Q: What does r2SCAN+rVV10 give for monoclinic niobium ditelluride (201̄) on a fcc copper(110) substrate, fit 2?
A: The work of separation W_sep is 1.29 J m⁻², the minimum distance across the interface d_min is 2.48 Å and the CPD is 0.412 eV.

Q: What does r2SCAN+rVV10 give for MgAgAs-type HoAuSn(100) on a cubic barium stannate (100) substrate?
A: The work of separation W_sep is 2.30 J m⁻², the minimum distance across the interface d_min is 2.20 Å and the interface dipole is 0.534 eV.

Task: estimate the r2SCAN+rVV10 result for chalcopyrite CaGeN₂(101) on a cubic rubidium telluride (111) substrate.
Answer: work of separation W_sep 0.726 J m⁻², minimum distance across the interface d_min 2.73 Å and interface dipole 0.349 eV

Task: estimate the r2SCAN+rVV10 with HSE06 band edges result for R-3 CaPtF6(11-20) on Fd-3m Si(100).
Answer: E_v(CaPtF₆) - E_v(Si) -2.50 eV and E_c(CaPtF₆) - E_c(Si) 1.03 eV

Q: What does r²SCAN give for the NiRu/amorphous hafnium oxide interface (remark: a learned potential made the glass)?
A: The work function of the metal surface exposed by separating the interface is 4.43 eV and the unrelaxed interfacial separation energy per unit area is 1.91 J m⁻².

Q: What does r2SCAN+rVV10 give for Sb(0001) on Y2Si2O7(111) (thortveitite structure)?
A: The metal–substrate distance is 2.50 Å.

Task: estimate the r2SCAN+rVV10 result for tetragonal AlInAs₂(100) [zincblende (110)] on a cubic zinc gallate (110) substrate, fit 2.
Answer: work of separation W_sep 1.75 J m⁻², minimum distance across the interface d_min 1.81 Å and interface dipole -0.0162 eV

Q: What does r²SCAN give for strontium monosilicide on a germanium(110) substrate?
A: The interface energy is 0.0763 J m⁻².

Q: What does r2SCAN+rVV10 give for cubic silicon(111) on a hexagonal perovskite Ba₅Ta₄O₁₅(0001) substrate?
A: The minimum distance across the interface d_min is 3.31 Å.

Q: What does r2SCAN+rVV10 give for the interface between tungsten(110) and anti-CdI2-structured tantalum hemicarbide (011̄1)?
A: The work of separation W_sep is 4.88 J m⁻², the work of adhesion W_ad (at most 2γ_metal) is 4.88 J m⁻², the wetting angle θ is 75.6 degrees and the metal–substrate distance is 2.01 Å.

Q: What does HSE06 with r2SCAN's spin-orbit shift give for a vertical aluminum oxychloride/SiH heterostructure of monolayers?
A: The computed bandgap of SiH is 2.91 eV and the computed bandgap of AlOCl is 7.51 eV.

Q: What does r2SCAN+rVV10 give for the interface between chromium(110) and rock salt-structured potassium chloride (001)?
A: The metal–substrate distance is 2.43 Å.